First-principles data

Q: What does B3LYP-D4/C-PCM with 12 explicit outer waters give for aqueous [Ge(OH)3(H2O)2]⁺ (trigonal bipyramidal, singlet)?
A: The mean bond length from Ge to hydroxide is 1.785 Å, the mean bond length from Ge to water is 1.994 Å, the mean number of hydrogen bonds donated to the outer waters is 7 and the mean number of hydrogen bonds accepted from the outer waters is 4.5.